| crystal | symmetry | case | theory | r2SCAN E<sub>ads</sub>(CO<sub>2</sub>, molecular) [eV] |
|---|---|---|---|---|
| Au<sub>4</sub>CuIn<sub>20</sub>LiNaRh<sub>5</sub> | Cm | (1 0 0) surface plane | r²SCAN | -0.86 |
| Ge<sub>3</sub>Li<sub>4</sub>Pd<sub>8</sub>Rh<sub>4</sub>Si<sub>3</sub> | C2/m | (1 0 0) surface plane | r²SCAN | -0.33 |
| Ni<sub>2</sub>Sn | P6<sub>3</sub>/mmc | (11-20) surface plane | r²SCAN | -0.18 |
| AlPt<sub>2</sub>Zn | P4/mmm | (1 1 1) surface plane | r²SCAN | -0.25 |
| Bi<sub>2</sub>SnSr | P4/mmm | (1 1 1) surface plane | r²SCAN | -0.32 |
| Li5Rh3In8 | Pm-3m | (110) surface | r²SCAN | -0.93 |
| Ca<sub>2</sub>Hg<sub>5</sub>In | Pmmn | (0 0 1) surface plane | r²SCAN | -0.60 |
| Pd16B3 | C2/c | (001) surface | r²SCAN | -0.22 |
| Pd5PtSnSi2 | Pm | (21-1) surface | r²SCAN | -0.15 |
| Bi<sub>2</sub>Co<sub>3</sub>S<sub>2</sub> | I2<sub>1</sub>3 | (1 1 0) surface plane | r²SCAN | -0.46 |
| BPd<sub>5</sub> | P2<sub>1</sub>/c | (0 1 0) surface plane | r²SCAN | -0.21 |